| compound | symmetry | case | method | result |
|---|---|---|---|---|
| HgZnS2 | Cm | (010) surface, 9.8 Å film | MACE-MPA-0 (machine-learned potential) | surface energy σ 0.25 J/m2 |
| stannite Cu2CdGeSe4 | I-42m | Mn substituting for Cd, 1 in 4 | DFT-LDA | total spin magnetic moment of the cell 4.925 μ_B; maximum atom-resolved spin moment 4.080 μ_B |